DFT results

According to r²SCAN+D3(BJ)-ATM, the (010) surface of RbSr2TaO5 (space group Immm) (9.4 Å film) has an electron affinity of 3.0 eV.
According to DFT-PBEsol, CoPSe (cobalt phosphoselenide) (space group P2_1/c, no. 14) has a heat of formation of -0.6 eV atom⁻¹.
According to N12, Bi3SbS6 (space group Cmc2_1, no. 36) has a calculated E_g of 1.4 eV.
According to PET-OMat-S (machine-learned potential), Au2Cu3 (110) (space group I4/mmm, no. 139) (8.6 Å film) has a surface energy γ of 1.1 J/m². Experimentally, Cu0.6Au0.4 (alloy) has a mean surface energy of 0.93 J/m² (1123 K).
At the DFT-r2SCAN level, B at the C position (next to 3 V and 3 Zr) in Zr3VIn2C2 (space group P3m1, no. 156) (1 in 8) shows a unit-cell parameter a of 3.301 Å, a length of lattice vector c of 14.64 Å, a doped-site bond distance d_avg, averaged over the 6 nearest neighbours of 2.270 Å and a volumetric strain based on volume per atom of 0.876 %.
At the DFT-HSE06 level, Pt4CuGa (100) (space group C2/m, no. 12) (11.0 Å film) shows a calculated E_g of 0.0 eV.
According to HISS+SOC, AuBi (space group Fm-3m, no. 225) has a calculated E_g of 0.0 eV.
At the MACE-MPA-0 (machine-learned potential) level, Ca2Ni (space group Pnma, no. 62) shows a G_VRH of 14.93 GPa, a modulus of elasticity (Hill average) of 37.83 GPa, a Poisson's ratio ν_H in the Hill approximation of 0.267, a polycrystalline P-wave velocity of 4.223 km s⁻¹, a transverse acoustic velocity v_T in polycrystalline form of 2.381 km s⁻¹ and a Debye temperature from elastic constants of 256.1 K.
At the DFT-r2SCAN level, Ge at the As position in Ti3As (space group I-4, no. 82) (12.5% Ge) shows a unit-cell parameter a of 10.16 Å, a length of lattice vector c of 5.077 Å, a doped-site bond distance d_avg, averaged over the 9 nearest neighbours of 2.646 Å and a volumetric strain based on volume per atom of 0.210 %.
At the DFT-PBEsol level, Al at the In position (4-fold site) in In5S8 (space group I-4m2, no. 119) (1 in 10) shows a ΔE_sub of -1.0 eV.
According to rev-vdW-DF2, Ti2C (space group P-3m1) (remark: doubtful: it includes the strain energy of another functional's geometry) has a heat of formation of -0.7 eV atom⁻¹.
At the DFT-r2SCAN level, CsSnBiI5Br (space group Cc, no. 9) shows a calculated E_g of 2.3 eV.